{"compound": "Mg2PbSnP4", "space_group": "I-4", "method": "DFT (r2SCAN)", "net magnetization [μB per atom]": 0.00}
{"compound": "Sn₂Al₂Ba₃", "space_group": "Immm", "method": "DFT (r2SCAN)", "net magnetization [μB per atom]": 0.00}
{"compound": "Bi₂Pb₄Se₇", "space_group": "R3̄m", "system": "(0001)-oriented surface", "method": "DFT (r2SCAN)", "valence band maximum below the vacuum level [eV]": 5.77}
{"compound": "Ge₄SeS₃", "space_group": "P1̄", "system": "Pb substitutional on Se (PbSe)", "method": "the study of a defect (r²SCAN+rVV10, along one configuration coordinate)", "full width at half maximum of the defect emission at 300 K [eV]": 0.26, "Huang–Rhys parameter S of the defect center": 12.6}
{"compound": "YScO₄", "space_group": "Cm", "method": "evGW0", "calculated band gap [eV]": 6.62}
{"compound": "CePt2Be2N", "space_group": "I4/mmm", "method": "DFT-PBEsol", "heat of formation [eV/atom]": -1.00}
{"compound": "Ba6Ru3O14", "space_group": "P3", "system": "neutral O vacancy", "method": "DFT (r2SCAN)", "vacancy-induced change in total magnetic moment [μB]": 0.00}
{"compound": "Sc8C2N3", "space_group": "C2/m", "system": "(221) surface", "method": "DFT (r2SCAN)", "surface formation energy [J/m^2]": 1.25}